DFT (r2SCAN) run on RuSi in Pm3̄m, under (123)[111̄] shear, all other stress components relaxed (remark: past the first instability in r2SCAN) finished: relative change in shear-plane spacing at 14% shear strain = 4.5 %, relative change in shear-plane spacing at 17.5% shear strain = 6.2 %, relative change in shear-plane spacing at 21% shear strain = 8.0 %, relative change in shear-plane spacing at 24.5% shear strain = 9.9 %, relative change in shear-plane spacing at 28% shear strain = 11.7 %